Relaxed structures from a DFT study of these cases:
- C on O's site with added F near the interface of amorphous HfO2 on amorphous InGaZnO4
- C on O's site near the interface of amorphous HfO2 on amorphous InGaZnO4

They can include metastable forms and reference structures, such as a clean host or a free molecule. Learned potentials proposed many of the starting structures, and made any amorphous part.

A periodic cell (CGa20Hf40In20O159Zn20, charge +4), relaxed in r2SCAN:
260
Lattice="11 0 0 0 11 0 0 0 26.3517" pbc="T T T"
O 7.894 1.092 0.071
O 6.079 8.469 0.091
In 1.741 9.375 0.243
O 4.42 5.734 0.448
O 5.222 0.129 0.479
Ga 0.88 4.398 0.716
O 3.466 8.33 0.656
In 9.564 2.214 0.882
O 10.403 5.654 0.884
Zn 5.264 2.056 0.97
O 0.249 8.014 1.133
Zn 7.021 7.566 1.549
O 7.665 9.824 1.542
O 7.231 5.514 1.596
In 4.888 9.616 1.835
In 1.925 1.103 1.922
In 9.736 9.602 1.865
O 0.783 10.348 1.881
O 0.768 2.885 1.97
O 1.864 5.421 1.992
Zn 7.282 0.632 2.096
In 3.631 6.684 2.145
O 3.701 2.224 2.19
Ga 9.018 5.565 2.238
O 8.816 7.508 2.294
O 6.585 2.47 2.405
Ga 0.681 6.834 2.502
O 9.253 3.726 2.616
Zn 6.137 4.304 2.613
O 9.244 0.964 2.675
O 5.378 7.774 2.735
Zn 2.994 3.865 2.838
O 3.271 10.516 2.832
O 2.039 7.872 3.161
O 4.583 4.987 3.451
O 5.907 10.881 3.462
Ga 1.717 9.675 3.581
Zn 4.317 1.028 3.692
O 10.494 5.98 3.655
Zn 8.164 2.518 3.757
In 0.139 3.892 3.77
O 10.336 9.328 3.935
O 1.303 0.643 4.106
O 7.712 5.908 4.389
In 10.245 0.429 4.548
O 2.051 3.982 4.543
In 9.105 7.643 4.479
In 5.8 7.016 4.611
Ga 6.85 10.293 4.901
O 7.221 8.537 5.038
O 3.721 6.817 5.077
O 10.295 2.626 5.165
O 7.026 3.057 5.238
O 8.259 0.474 5.298
O 3.848 1.782 5.419
In 3.682 4.758 5.528
O 2.156 9.471 5.467
Ga 7.361 4.758 5.773
In 2.114 0.685 6.081
Zn 5.556 2.099 6.08
Ga 3.045 8.034 6.215
O 5.713 5.484 6.251
O 9.942 7.601 6.421
O 0.044 10.78 6.45
O 6.065 0.029 6.458
Zn 0.443 8.847 6.569
Ga 10.728 3.074 6.892
O 4.731 8.502 6.915
Ga 7.862 0.957 7.058
O 8.459 4.919 7.244
O 0.193 4.795 7.277
Ga 9.877 6.099 7.41
O 1.785 7.487 7.447
O 3.305 4.463 7.551
Zn 5.615 6.898 7.584
Ga 4.901 10.171 7.584
O 1.097 1.969 7.657
O 9.257 2.184 7.693
O 6.568 2.145 7.835
O 3.219 10.88 7.786
Zn 1.803 5.629 8.047
In 10.531 0.466 8.329
O 8.522 10.708 8.27
O 7.268 7.213 8.531
In 7.83 3.558 8.752
O 0.723 9.692 8.888
Ga 4.272 4.52 9.143
In 7.68 9.091 9.096
O 4.563 6.459 9.194
O 10.343 6.611 9.19
Zn 5.463 1.523 9.298
Zn 2.093 2.284 9.275
Ga 2.479 10.115 9.314
O 5.681 10.508 9.283
O 3.987 2.7 9.645
O 6.149 4.456 9.628
Ga 0.063 8.238 9.794
O 3.658 8.877 10.02
O 2.479 5.408 10.057
O 9.266 3.82 10.182
O 10.473 1.112 10.289
In 6.368 6.441 10.363
O 9.412 8.902 10.415
O 2.518 0.525 10.479
Ga 3.24 7.092 10.467
Ga 9.732 5.541 10.565
O 6.638 1.56 10.918
O 1.436 7.802 10.926
O 6.67 8.555 10.944
Ga 5.129 9.604 10.897
O 1.511 2.974 11.011
O 8.214 6.165 11.404
In 9.463 10.847 11.43
In 10.516 2.883 11.61
Ga 1.857 4.735 11.749
In 3.658 2.062 11.809
O 10.94 5.05 11.845
Zn 1.238 0.305 11.906
O 4.666 6.78 11.915
C 5.915 1.576 11.957
O 3.503 4.061 12.295
In 8.584 8.086 12.326
O 0.178 9.817 12.419
Ga 1.001 8.113 12.735
O 4.762 9.824 12.664
O 8.383 10.057 12.929
O 10.505 1.333 12.992
Ga 4.574 5.279 13.029
O 6.49 1.37 13.071
O 1.91 6.269 13.118
Zn 7.741 5.272 13.177
O 2.434 1.067 13.293
O 10.358 7.35 13.29
Zn 5.6 8.214 13.419
O 6.118 4.392 13.457
O 7.279 7.274 13.724
O 0.93 3.701 13.755
Zn 3.325 10.29 13.906
O 9.248 4.559 14.059
Hf 0.069 5.545 14.079
O 2.135 8.659 14.103
Zn 9.843 10.561 14.096
Hf 0.957 1.938 14.566
O 4.196 5.527 14.85
Hf 6.623 1.199 15.054
Hf 2.963 7.141 15.152
O 4.753 8.217 15.191
O 0.159 0.001 15.442
O 8.305 0.186 15.418
O 4.863 2.305 15.439
Zn 8.251 7.075 15.409
Hf 5.677 4.222 15.574
O 10.239 2.463 15.707
O 7.405 2.926 15.687
O 1.43 5.875 15.67
O 2.871 10.694 15.719
O 9.914 6.097 15.931
O 5.497 10.812 15.926
O 7.146 5.563 16.07
O 2.158 2.308 16.166
Hf 9.026 4.16 16.169
O 7.7 8.462 16.633
Hf 9.601 0.859 16.734
Hf 3.948 1.065 16.816
Hf 5.801 8.959 16.769
Hf 1.326 9.859 16.802
O 2.406 8.022 16.987
O 10.755 8.323 17.094
O 10.88 4.277 17.426
Hf 0.501 6.455 17.387
O 5.301 4.328 17.523
Hf 1.724 3.4 17.802
O 5.167 7.353 17.863
O 8.32 4.537 18.028
O 10.697 10.679 17.974
O 5.642 1.403 18.065
O 2.509 10.768 18.145
Hf 6.705 5.923 18.239
Hf 9.097 8.804 18.223
O 9.277 2.043 18.304
O 8.193 10.615 18.391
O 3.358 2.36 18.471
O 2.062 5.323 18.499
O 5.178 9.826 18.567
O 0.854 2.206 19.057
O 8.075 7.242 19.052
Hf 3.626 8.459 19.078
Hf 5.188 3.18 19.236
O 10.554 6.119 19.23
Hf 9.873 3.845 19.278
O 1.644 7.905 19.602
Hf 9.724 0.563 19.733
Hf 6.275 0.29 19.769
Hf 2.527 0.885 19.909
O 5.89 5.186 19.853
O 9.966 8.887 20.025
O 6.845 2.434 20.157
Hf 1.393 5.909 20.385
O 4.549 1.267 20.466
O 8.644 4.827 20.525
O 3.022 9.93 20.543
O 4.281 7.524 20.625
O 0.555 0.168 20.664
O 9.647 2.324 20.809
O 0.423 4.206 20.77
O 8.123 0.141 20.866
O 4.128 3.822 20.854
Hf 9.255 6.735 20.898
Hf 0.76 9.146 21.11
O 2.265 2.081 21.544
O 5.978 9.96 21.453
Hf 7.577 3.536 21.704
Hf 4.705 5.679 21.674
O 0.179 7.08 21.707
O 7.88 7.864 21.801
Hf 0.374 2.431 21.933
O 2.557 5.97 21.996
O 6.57 5.193 22.346
Hf 4.196 9.261 22.301
Hf 4.157 2.371 22.409
Hf 7.906 9.801 22.398
O 2.111 8.713 22.589
O 10.093 9.585 22.57
O 9.034 5.759 22.838
O 4.002 0.241 22.866
O 6.205 2.439 22.868
O 5.102 7.43 23.074
O 8.755 2.98 23.253
O 4.187 4.328 23.26
O 0.563 0.931 23.459
Hf 7.296 6.759 23.547
Hf 1.57 6.987 23.491
O 0.471 3.537 23.555
O 8.533 0.171 23.999
O 7.3 8.795 24.108
O 3.31 2.155 24.355
Hf 9.714 4.502 24.362
Hf 10.412 10.482 24.384
O 3.989 9.293 24.499
O 6.138 0.348 24.569
Hf 7.348 2.032 24.58
O 0.13 6.083 24.62
O 2.983 6.38 24.723
Hf 4.146 0.267 24.902
O 5.928 5.915 24.879
O 0.638 8.684 24.884
Hf 1.228 2.105 25.03
Hf 4.029 4.382 25.234
O 8.531 6.354 25.248
Hf 4.62 7.467 25.312
O 8.29 3.62 25.623
O 5.618 3.115 25.73
Hf 7.298 10.076 25.795
O 10.823 0.837 25.943
O 10.769 3.386 25.913
Hf 10.181 7.331 25.881
O 9.324 9.302 25.907
O 2.285 3.734 26.039
O 2.402 0.429 26.127
Zn 6.941 4.896 26.159

A periodic cell (CGa20Hf40In20O159Zn20, charge +2), relaxed in r2SCAN:
260
Lattice="11 0 0 0 11 0 0 0 26.3517" pbc="T T T"
O 7.893 1.083 0.074
O 6.084 8.439 0.087
In 1.759 9.345 0.233
O 5.226 0.109 0.47
O 4.409 5.731 0.451
Ga 0.872 4.388 0.715
O 3.476 8.304 0.67
In 9.559 2.207 0.902
O 10.384 5.624 0.883
Zn 5.284 2.039 0.99
O 0.27 7.986 1.116
O 7.639 9.807 1.544
O 7.233 5.49 1.63
Zn 7.043 7.559 1.557
In 4.893 9.601 1.833
O 0.793 10.323 1.85
In 1.911 1.083 1.909
In 9.734 9.629 1.852
O 0.77 2.882 1.974
O 1.873 5.412 1.972
Zn 7.306 0.622 2.101
O 3.697 2.19 2.171
In 3.655 6.659 2.195
Ga 9.02 5.545 2.261
O 8.85 7.506 2.265
O 6.63 2.445 2.404
Ga 0.69 6.811 2.483
O 9.305 0.868 2.616
O 9.241 3.689 2.659
Zn 6.19 4.269 2.713
O 5.41 7.769 2.734
Zn 2.979 3.826 2.82
O 3.258 10.487 2.816
O 2.03 7.858 3.148
O 4.566 4.926 3.419
O 5.886 10.879 3.437
O 10.502 5.96 3.638
Ga 1.687 9.657 3.568
Zn 4.282 0.994 3.692
In 0.146 3.876 3.792
Zn 8.161 2.482 3.853
O 10.384 9.332 3.912
O 1.299 0.653 4.077
O 7.741 5.972 4.377
O 2.06 4.006 4.529
In 9.17 7.652 4.472
In 10.254 0.416 4.557
In 5.856 7.162 4.661
O 3.757 6.867 4.948
Ga 6.863 10.361 4.875
O 7.321 8.631 4.982
O 8.211 0.658 5.183
O 10.263 2.611 5.164
O 6.887 3.194 5.173
O 3.838 1.75 5.404
O 2.156 9.475 5.436
In 3.726 4.821 5.463
Ga 7.352 4.844 5.771
In 2.106 0.666 6.07
Zn 5.525 2.13 6.095
Ga 3.081 8.043 6.141
O 5.745 5.642 6.243
O 6.082 0.056 6.436
O 10.014 7.563 6.395
O 0.055 10.789 6.445
Zn 0.478 8.847 6.638
O 4.79 8.539 6.791
Ga 10.716 3.019 6.906
Ga 7.869 0.934 7.041
O 0.207 4.749 7.205
O 8.461 4.944 7.233
Ga 9.923 6.078 7.406
O 1.854 7.43 7.353
O 3.372 4.446 7.452
O 1.084 1.93 7.641
Zn 5.715 7.019 7.625
Ga 4.94 10.173 7.583
O 9.251 2.145 7.722
O 3.236 10.849 7.73
O 6.574 2.138 7.813
O 8.603 10.511 7.934
Zn 1.828 5.577 7.958
In 10.502 0.384 8.391
O 7.285 7.404 8.631
In 7.804 3.572 8.723
O 0.754 9.585 8.794
Ga 4.294 4.546 9.079
O 4.581 6.478 9.13
Zn 2.125 2.248 9.209
O 10.417 6.524 9.181
Zn 5.44 1.563 9.298
In 7.768 9.265 9.332
Ga 2.488 10.087 9.259
O 5.659 10.583 9.297
O 3.972 2.74 9.59
O 6.165 4.533 9.552
Ga 0.093 8.178 9.815
O 2.486 5.385 9.917
O 3.709 8.869 9.902
O 9.268 3.786 10.109
O 2.522 0.514 10.399
O 10.524 0.881 10.4
In 6.366 6.504 10.385
Ga 3.267 7.08 10.384
O 9.537 8.81 10.521
Ga 9.711 5.505 10.565
O 1.48 2.949 10.927
O 1.532 7.791 10.873
Ga 5.076 9.633 10.902
O 6.479 1.972 10.968
O 6.61 8.579 11.085
In 8.568 0.203 11.353
O 8.22 6.168 11.4
In 10.482 2.778 11.504
Zn 1.004 0.319 11.646
Ga 1.828 4.713 11.581
In 3.55 2.047 11.797
O 10.884 4.921 11.841
O 4.604 6.772 11.854
C 5.785 1.719 11.991
O 3.47 4.06 12.206
In 8.728 8.106 12.363
O 4.634 9.859 12.65
Ga 1.29 7.938 12.756
O 0.947 9.786 12.764
O 1.893 6.095 12.909
O 6.431 1.349 13.04
O 10.548 1.357 13.014
Ga 4.389 5.341 13.041
O 8.681 10.022 13.1
Zn 7.672 5.303 13.154
O 2.354 1.137 13.255
O 10.53 7.381 13.271
Zn 5.637 8.328 13.386
O 6.006 4.492 13.45
O 7.317 7.311 13.679
Zn 2.967 10.254 13.746
Zn 10.381 10.362 13.774
O 0.953 3.722 13.92
O 9.217 4.628 14.038
Hf 0.125 5.544 14.051
O 2.517 8.316 14.162
Hf 0.927 1.915 14.534
O 4.136 5.515 14.909
Hf 6.493 1.191 15.055
O 5.042 8.224 15.259
Zn 8.208 7.077 15.37
O 4.778 2.325 15.464
Hf 5.641 4.225 15.541
O 0.063 10.966 15.495
O 7.336 2.936 15.594
O 1.474 6.091 15.641
Hf 3.263 7.225 15.564
O 8.016 0.136 15.65
O 10.114 2.428 15.662
O 2.705 10.699 15.672
O 9.886 6.082 15.92
O 7.111 5.566 16.049
O 5.33 10.826 15.966
Hf 8.974 4.136 16.081
O 2.082 2.269 16.23
Hf 9.51 0.817 16.653
O 7.783 8.409 16.687
Hf 3.837 1.051 16.806
Hf 5.929 9.07 16.848
Hf 1.27 9.896 16.878
O 10.804 8.295 17.147
O 2.548 8.211 17.209
Hf 0.396 6.368 17.32
O 10.841 4.236 17.386
O 5.284 4.344 17.513
Hf 1.681 3.371 17.838
O 5.165 7.395 17.806
O 8.294 4.524 17.983
O 10.586 10.642 18.005
O 5.588 1.403 18.091
Hf 6.694 5.932 18.206
O 2.482 10.847 18.166
O 9.228 1.995 18.287
Hf 9.115 8.786 18.266
O 3.324 2.384 18.515
O 2.009 5.329 18.459
O 8.082 10.521 18.521
O 5.192 9.836 18.655
O 0.794 2.192 19.096
O 8.059 7.223 19.081
Hf 3.621 8.522 19.113
Hf 5.173 3.189 19.219
Hf 9.815 3.828 19.24
O 10.525 6.116 19.229
Hf 9.685 0.581 19.727
O 1.646 7.928 19.705
Hf 6.275 0.301 19.8
O 5.845 5.225 19.825
Hf 2.515 0.904 19.956
O 9.95 8.82 20.089
O 6.83 2.456 20.164
Hf 1.365 5.93 20.358
O 4.531 1.28 20.505
O 8.604 4.82 20.494
O 4.29 7.54 20.648
O 3.019 9.962 20.577
O 0.519 0.161 20.674
O 9.603 2.353 20.805
O 0.392 4.214 20.751
O 8.124 0.183 20.937
O 4.13 3.824 20.858
Hf 9.235 6.719 20.899
Hf 0.729 9.146 21.156
O 5.979 9.963 21.491
O 2.24 2.106 21.575
Hf 7.59 3.53 21.716
Hf 4.696 5.684 21.652
O 0.155 7.049 21.739
O 7.873 7.849 21.827
Hf 0.339 2.464 21.924
O 2.542 5.954 21.973
O 6.555 5.188 22.331
Hf 4.194 9.249 22.322
Hf 4.156 2.38 22.413
Hf 7.905 9.792 22.415
O 2.109 8.694 22.613
O 10.087 9.567 22.604
O 9.002 5.702 22.837
O 3.984 0.235 22.88
O 6.204 2.444 22.881
O 5.105 7.422 23.096
O 8.764 2.952 23.273
O 4.18 4.329 23.263
O 0.534 0.94 23.457
Hf 1.558 6.955 23.477
O 0.461 3.55 23.556
Hf 7.277 6.741 23.555
O 8.528 0.157 24.02
O 7.302 8.783 24.123
O 3.31 2.158 24.363
Hf 9.696 4.5 24.383
Hf 10.408 10.481 24.406
O 3.988 9.286 24.519
O 6.135 0.342 24.563
Hf 7.348 2.022 24.588
O 0.114 6.079 24.631
O 2.974 6.363 24.717
Hf 4.141 0.265 24.907
O 5.918 5.885 24.888
O 0.623 8.681 24.889
Hf 1.219 2.1 25.021
Hf 4.024 4.37 25.234
O 8.521 6.346 25.248
Hf 4.611 7.443 25.331
O 8.271 3.618 25.635
O 5.61 3.1 25.745
Hf 7.281 10.065 25.8
O 10.758 3.368 25.915
Hf 10.168 7.328 25.894
O 9.318 9.302 25.928
O 10.826 0.834 25.953
O 2.271 3.729 26.031
O 2.396 0.416 26.113
Zn 6.909 4.876 26.199

A periodic cell (CGa20Hf40In20O159Zn20, charge +3, net moment 1 μB), relaxed in r2SCAN:
260
Lattice="11 0 0 0 11 0 0 0 26.3517" pbc="T T T"
O 7.898 1.085 0.071
O 6.088 8.452 0.087
In 1.756 9.358 0.235
O 4.418 5.734 0.45
O 5.228 0.117 0.473
Ga 0.882 4.395 0.712
O 3.475 8.313 0.664
In 9.564 2.214 0.891
O 10.399 5.641 0.886
Zn 5.276 2.045 0.979
O 0.266 8.002 1.121
O 7.658 9.814 1.542
O 7.241 5.509 1.614
Zn 7.045 7.574 1.555
In 4.888 9.608 1.833
In 1.92 1.092 1.912
In 9.741 9.623 1.857
O 0.791 10.338 1.858
O 0.776 2.886 1.971
O 1.876 5.417 1.977
Zn 7.297 0.627 2.092
O 3.703 2.201 2.178
In 3.652 6.669 2.181
Ga 9.024 5.559 2.258
O 8.846 7.513 2.283
O 6.616 2.457 2.4
Ga 0.692 6.82 2.484
O 9.28 0.916 2.644
O 9.251 3.708 2.641
Zn 6.17 4.285 2.65
O 5.405 7.774 2.732
Zn 2.985 3.839 2.823
O 3.26 10.498 2.824
O 2.035 7.866 3.153
O 4.577 4.942 3.422
O 5.898 10.88 3.444
O 10.508 5.972 3.647
Ga 1.689 9.665 3.574
Zn 4.296 1.004 3.692
Zn 8.169 2.489 3.805
In 0.148 3.884 3.782
O 10.383 9.338 3.92
O 1.302 0.656 4.09
O 7.747 5.95 4.38
O 2.061 4.002 4.535
In 9.166 7.653 4.479
In 10.257 0.426 4.561
In 5.855 7.109 4.636
Ga 6.868 10.337 4.879
O 3.759 6.85 4.979
O 7.299 8.598 5.007
O 8.239 0.589 5.229
O 10.28 2.628 5.172
O 6.962 3.13 5.206
O 3.844 1.761 5.409
O 2.156 9.479 5.449
In 3.722 4.797 5.476
Ga 7.371 4.807 5.763
In 2.108 0.677 6.074
Zn 5.541 2.121 6.081
Ga 3.077 8.041 6.146
O 5.743 5.574 6.231
O 6.085 0.05 6.439
O 9.993 7.589 6.415
O 0.045 10.792 6.464
Zn 0.478 8.854 6.639
O 4.781 8.521 6.823
Ga 10.719 3.052 6.908
Ga 7.869 0.957 7.043
O 8.466 4.938 7.237
O 0.195 4.776 7.275
Ga 9.901 6.105 7.428
O 1.852 7.451 7.378
O 3.358 4.444 7.481
O 1.086 1.95 7.649
Zn 5.678 6.961 7.595
Ga 4.939 10.166 7.569
O 9.256 2.167 7.72
O 3.246 10.86 7.744
O 6.57 2.145 7.824
Zn 1.834 5.6 7.975
O 8.559 10.621 8.109
In 10.517 0.427 8.394
O 7.285 7.289 8.584
In 7.813 3.576 8.731
O 0.743 9.624 8.824
Ga 4.286 4.529 9.102
O 4.583 6.471 9.14
Zn 2.119 2.269 9.221
O 10.352 6.606 9.204
In 7.738 9.155 9.22
Zn 5.432 1.533 9.275
Ga 2.489 10.092 9.261
O 5.69 10.537 9.282
O 3.98 2.716 9.62
O 6.152 4.485 9.602
Ga 0.049 8.254 9.859
O 3.686 8.872 9.949
O 2.511 5.367 9.956
O 9.256 3.786 10.154
O 2.505 0.518 10.403
O 10.496 0.944 10.404
In 6.363 6.469 10.381
Ga 3.257 7.077 10.391
O 9.455 8.935 10.492
Ga 9.713 5.514 10.554
O 1.494 7.749 10.862
Ga 5.1 9.612 10.89
O 6.52 1.7 10.953
O 1.502 2.955 10.957
O 6.651 8.588 11.012
O 8.219 6.176 11.395
In 8.771 0.26 11.495
In 10.518 2.842 11.582
Ga 1.852 4.729 11.633
Zn 1.024 0.29 11.672
In 3.545 2.038 11.797
O 10.912 4.973 11.822
O 4.632 6.768 11.855
C 5.807 1.61 11.998
O 3.475 4.043 12.267
In 8.698 8.11 12.33
O 0.508 9.691 12.514
Ga 1.181 7.965 12.726
O 4.706 9.843 12.654
O 10.424 1.324 13.008
Ga 4.466 5.318 13.027
O 1.895 6.14 12.965
O 6.429 1.318 13.072
O 8.537 10.008 13.119
O 2.297 1.034 13.213
Zn 7.703 5.294 13.158
O 10.45 7.323 13.279
O 6.051 4.456 13.448
Zn 5.67 8.308 13.412
O 7.318 7.298 13.68
O 0.904 3.662 13.818
Zn 3.163 10.293 13.822
Zn 10.263 10.32 13.849
O 9.227 4.58 14.035
Hf 0.105 5.521 14.052
O 2.349 8.475 14.123
Hf 0.896 1.883 14.546
O 4.165 5.548 14.877
Hf 6.513 1.194 15.09
O 4.946 8.233 15.235
Zn 8.225 7.073 15.375
Hf 3.15 7.231 15.411
O 4.778 2.332 15.458
O 0.066 10.942 15.473
O 8.055 0.14 15.624
O 7.338 2.939 15.626
Hf 5.642 4.236 15.552
O 1.455 6.03 15.633
O 10.135 2.411 15.672
O 2.725 10.734 15.67
O 9.887 6.067 15.916
O 5.339 10.818 15.954
Hf 8.978 4.127 16.104
O 7.123 5.565 16.051
O 2.069 2.285 16.193
Hf 9.518 0.804 16.684
O 7.768 8.422 16.666
Hf 3.856 1.065 16.812
Hf 5.898 9.033 16.829
Hf 1.291 9.878 16.859
O 2.561 8.176 17.128
O 10.807 8.286 17.127
Hf 0.403 6.361 17.336
O 10.843 4.23 17.387
O 5.287 4.344 17.514
Hf 1.684 3.367 17.828
O 5.196 7.387 17.836
O 8.301 4.517 17.994
O 10.63 10.638 17.993
O 5.606 1.405 18.067
Hf 6.704 5.926 18.218
O 2.499 10.825 18.151
O 9.243 1.998 18.291
Hf 9.122 8.781 18.251
O 3.332 2.377 18.492
O 2.011 5.319 18.453
O 8.133 10.543 18.478
O 5.2 9.834 18.631
O 0.808 2.178 19.083
O 8.074 7.223 19.07
Hf 3.635 8.497 19.096
Hf 5.181 3.185 19.22
O 10.532 6.11 19.225
Hf 9.828 3.822 19.252
Hf 9.708 0.569 19.729
O 1.657 7.917 19.663
Hf 6.281 0.297 19.789
O 5.868 5.204 19.834
Hf 2.523 0.889 19.943
O 9.963 8.831 20.068
O 6.838 2.446 20.155
Hf 1.379 5.921 20.359
O 4.541 1.275 20.483
O 8.62 4.817 20.504
O 4.295 7.527 20.634
O 3.029 9.946 20.559
O 0.541 0.153 20.67
O 0.409 4.205 20.742
O 9.621 2.338 20.807
O 8.13 0.167 20.91
O 4.131 3.822 20.852
Hf 9.245 6.721 20.9
Hf 0.747 9.137 21.138
O 5.984 9.965 21.476
O 2.252 2.095 21.56
Hf 7.584 3.528 21.71
Hf 4.704 5.679 21.656
O 0.171 7.052 21.721
O 7.878 7.854 21.814
Hf 0.355 2.454 21.925
O 2.551 5.954 21.974
O 6.565 5.187 22.336
Hf 4.202 9.251 22.313
Hf 4.159 2.376 22.409
Hf 7.911 9.794 22.408
O 2.118 8.694 22.6
O 10.095 9.57 22.59
O 9.019 5.726 22.835
O 3.994 0.236 22.871
O 6.206 2.438 22.872
O 5.109 7.424 23.085
O 8.76 2.966 23.266
O 4.187 4.327 23.259
O 0.548 0.939 23.455
Hf 7.287 6.749 23.549
Hf 1.57 6.96 23.479
O 0.468 3.549 23.55
O 8.534 0.161 24.01
O 7.306 8.786 24.116
O 3.313 2.155 24.356
Hf 9.706 4.502 24.374
Hf 10.414 10.482 24.395
O 3.994 9.288 24.509
O 6.14 0.344 24.565
Hf 7.349 2.027 24.587
O 0.125 6.08 24.625
O 2.985 6.367 24.715
Hf 4.147 0.265 24.902
O 5.925 5.896 24.883
O 0.634 8.682 24.884
Hf 1.227 2.103 25.022
Hf 4.033 4.376 25.233
O 8.53 6.347 25.247
Hf 4.619 7.452 25.326
O 8.285 3.617 25.635
O 5.619 3.104 25.735
Hf 7.293 10.069 25.795
O 10.828 0.839 25.946
O 10.769 3.379 25.912
Hf 10.179 7.331 25.886
O 9.325 9.302 25.917
O 2.283 3.731 26.032
O 2.402 0.422 26.115
Zn 6.938 4.894 26.179
